Computed values

* KRhF6 (R-3), -2% biaxial strain in the (10-10) plane: r²SCAN (remark: doubtful: the cells may differ in a second way, such as a distortion that only some of them made, so their differences needn't come from the stated change) calculated band gap 0.2 eV
* AlTiO3 (Pnma, No. 62), +3% uniaxial strain along [010]: GGA-PBEsol net moment 0.2 μB per atom
* Na2GeSSe2 (Cmc2_1, No. 36): GGA-PBEsol mean electron mass 0.34 electron masses
* Cu3Ni4Co (P2/m, No. 10), +1% biaxial strain in the (001) plane: HISS (remark: doubtful) mean in-plane stress, positive in tension 2.474 GPa
* CdBe2Se3 (Cc, No. 9): r²SCAN hole mass (harmonic mean over directions) 0.458 m_e
* rutile vanadium dioxide (P4_2/mnm, No. 136), -1.2% uniaxial strain along [110]: GGA-PBEsol net moment 0.3 μB per atom
* LiLu2FeO6 (R-3), spins 120° spiral: r2SCANh largest spin moment on one atom 2.552 μB, energy relative to the parallel start -5.966 meV per Fe atom
* Nb2WReSe8 (Pmm2): r2SCAN+rVV10 lattice constant a 3.411 Å, lattice constant b 12.79 Å, lattice constant c 5.842 Å, density 7.736 g/cm³, mean distance to the nearest neighbour 2.553 Å
* Pt4WMoSi6 (Pm, No. 6), -3% biaxial strain in the (001) plane: r²SCAN longest distance from Mo to its first shell of neighbours 3.008 Å, strain normal to the (001) plane 2.487 %
* YbCuGe (P63/mmc): r²SCAN density of states within about 0.2 eV of the Fermi level 0.580 states/eV per atom
* MoTa2Si2C5 (P3m1, No. 156), P3m1 order with 21% unlike pairs: r²SCAN energy of formation 0.0 eV per atom
* AgCoFeV (Pmmm, No. 47): PET-OMat-S (machine-learned potential) bulk modulus 138 GPa
* GaAuLaCa (P4_2/mmc, No. 131): r²SCAN density of states within about 0.4 eV of the Fermi level 0.602 states/eV per atom
* TaFeSr2O6 (P4/mmm, No. 123): mBEEF energy of formation -2.9 eV per atom
* wolframite nickel tungstate, at 8 GPa: r²SCAN net moment 0.3 μB per atom
* Mo5Ti3 (Imm2, No. 44): BEEF-vdW volume 16 Å³ per atom